With SevenNet-0 (machine-learned potential), we obtain for NbMo3CN3 [P3m1, #156] (+1.6% biaxial strain in the (0001) plane) an energy relative to the unstrained structure of 8.516 meV/atom and an average of the two in-plane principal stresses (tension taken as positive) of 7.619 GPa.

Calculations on CoNi3SiGe [P3m1] (at 9 GPa) with WC yield a density of states N(E) averaged over approximately EF ± 0.2 eV of 0.548 states/eV per atom.

Calculations on InAlSe2 [Cm, #8] with PET-OMAD-S (machine-learned potential) yield a V/N of 25.7 Å3/atom.

Calculations on Co2Ga3 [P-3m1, #164] with OFR2 yield a V/N of 13.2 Å3/atom.

With SevenNet-l3i5 (machine-learned potential), we obtain for La6Cu2ZnAg3 [I4mm, #107] a ΔHf of -0.23 eV per atom.

With PET-MAD-S 1.6 (machine-learned potential), we obtain for MoPd7 [I4/mmm, #139] a ΔHf of -0.07 eV per atom.

Calculations on Zr4Li [C2/m, #12] with PET-OMAD-S (machine-learned potential) yield a ΔHf of 0.12 eV per atom.

With DFT-PBEsol, we obtain for Nb4Co3Ni3Al2 [Pm] a V/N of 13.0 Å3/atom.

With r2SCAN+SOC, we obtain for GeBi2S2Te2 [Pmm2, #25] (at 0.5 GPa) a V/N of 30.7 Å3/atom.

Calculations on ZrIrSi [Pnma, #62] with vdW-DF2 yield a V/N of 17.2 Å3/atom.

With v2-sregTM, we obtain for calcium metatantalate [C2/m, #12] an average electron effective mass of 1.23 m_0.

With PET-OMat-S (machine-learned potential), we obtain for In6GaN7 [R3, #146] a ΔHf of -0.03 eV per atom.